First-principles data

| Crystal | Space group | Method | Total (electronic + ionic) dielectric constant |
|---|---|---|---|
| ScGa₄AlN₆ | #156 | PBEsol | 10.9 |